Simulation summary

- MnFe2Al3, (101) film, about 8 Å thick ({310} on the underlying cubic axes): optB86b-vdW work function 4.32 eV
- Al5CoFe4 [P4/mmm, #123]: DFT (r2SCAN) (remark: doubtful) density of states within about 0.4 eV of the Fermi level 0.802 states/eV per atom, spin polarisation near the Fermi level -70.57 %, largest spin moment on one atom 1.249 μB
- Pt3AgGa2 [P4/mmm], (110) surface, 8.1 Å film: DFT (r2SCAN) work function 4.83 eV
- Au5CaLa4 [P4/mmm, #123]: DFT (PBEsol) density of states within about 0.2 eV of the Fermi level 0.848 states/eV per atom